DFT results

DD-PBE0 on HSE06 geometries run on cubic Y2O3 in Ia-3, Ti on Y's site, charge +2, spin 1/2, on the Y site with 6 O at a mean 2.28 Å, about C1 symmetry, nucleus: Y with 6 O at 2.21 to 2.39 Å, 2.32 Å from the atom with the most spin finished: net spin on the atom (in its Voronoi cell) = -0.007 electrons
LAK with a full core hole on r²SCAN geometries run on a-In–Ga–Zn–O with cation ratio In:Ga:Zn = 2:3:1, mean spectrum of 64 random O atoms, defects: none, broadening: 1 eV, energy calibration: ZnO peak (expt.) (remark: such values missed their lab check; a learned potential made the glass) finished: onset of the O K-edge absorption (where the cross-section reaches 0.25 Mb) = 532.08 eV, centroid of the O K-edge absorption (over 528 to 548 eV) = 538.55 eV, peak energy of the O K-edge absorption (the only peak) = 534.3 eV